DFT results

Compound	Symmetry	Case	Functional	r2SCAN BTE lattice thermal conductivity along c at 300 K [W/m·K]
hexagonal NaTaO$_2$	P6$_3$/mmc	temperature: 300	r2SCAN	7.11
ZnGa2GeN4	I-42m	temperature: 300	r2SCAN	91.88